Calculated properties

1. bare Si₀.₅Ge₀.₅(100) slab with surface dimers buckled in a p(2 × 2) pattern, Si atom (in F3Si; bonded to 3 F, and to Ge of the surface) of reacted SiF4 (split into F3Si (on Ge) and F (on Si)), surface coverage 0.82 nm⁻²: r2SCAN+rVV10 (remark: one random arrangement of the alloy; other products may be lower) smallest bond length d(Si–F) 1.58 Å, max. Si-F bond distance 1.59 Å, Si(adsorbate)-Ge(surface) bond distance 2.34 Å, vertical distance above the highest heavy atom of the adsorbate-free surface 1.6 Å